First-principles data

Bi1 Fe1 Se1 (Pbca); r2SCAN meta-GGA; main component V_zz of the EFG tensor at Se 9.55 ×10²¹ V/m²; EFG asymmetry parameter η at the Se site 0.30
PdAl (P213); r2SCAN meta-GGA; interband contribution to ε_2 at 3 eV 17; interband contribution to ε_2 at 5 eV 6.6
double perovskite Sr2GdRuO6; r2SCAN meta-GGA; compression modulus 146 GPa
C1 Sc8 Se3 Te4 (R-3m); r2SCAN meta-GGA; ρλ figure of merit along the worst transport axis 67.0 ×10⁻¹⁶ Ω m²
Cu12 Ge1 Zn3 (P4/mmm); r2SCAN meta-GGA; mean Cu Bader volume 11.9 Å^3; mean Zn Bader volume 11.7 Å^3; mean Ge Bader volume 14.6 Å^3
Ba2 Pt1 (P-3m1); r²SCAN+rVV10; energy width ΔE of the hyperbolic window 0.00 eV; average imaginary part of the interband relative permittivity (800–2500 nm) 17
Ag1 As1 Ca1 (P-62m); r2SCAN meta-GGA; Ca 3d contribution to N(E_F) in states per eV per Ca atom 0.001; Ag 4d contribution to N(E_F) in states per eV per Ag atom 0.001; As 4s contribution to N(E_F) in states per eV per As atom 0.001; As 4p contribution to N(E_F) in states per eV per As atom 0.005
C7H14CuN4S2 (P21); r²SCAN+rVV10; conduction-band effective mass at 8° from the a axis 28 m_0